Simulation summary

When a defect pair of a tungsten dopant on a hafnium site and a gallium dopant on a hafnium site in ordered Hf₀.₅Zr₀.₅O₂ [Pc, #7] (polar orthorhombic phase, Hf and Zr in alternate (001) planes, charge -2, spin 3/2, about C1 symmetry, nucleus: Hf with 7 O at 2.04 to 2.26 Å, 3.43 Å from the atom with the most spin) is calculated with DD-PBE0 on HSE06 geometries (remark: hardly checked against measurements for such a metal; the isotropic part lacks core polarization), the isotropic hyperfine coupling constant of ¹⁷⁷Hf is 4.55 MHz and the ¹⁷⁷Hf dipolar HFC A_dip (A∥ = A_iso + 2A_dip) is 0.20 MHz.